Simulation summary

| Crystal | Symmetry | Case | Method | Volumetric strain at a tensile strain of 1% [%] | Volumetric strain at a tensile strain of 2.5% [%] | Volumetric strain at a tensile strain of 5% [%] | Volumetric strain at a tensile strain of 7.5% [%] | Volumetric strain at a tensile strain of 10% [%] | Volumetric strain at a tensile strain of 12.5% [%] |
|---|---|---|---|---|---|---|---|---|---|
| Mo | Im-3m | ordered alloy with Sn on 1 of 16 Mo sites, neutral Mo15Sn cell of symmetry Pm-3m, in tension along [100], other stresses relaxed | r²SCAN | 0.4 | 1.1 | 2.1 | 3.1 | 3.8 | 4.4 |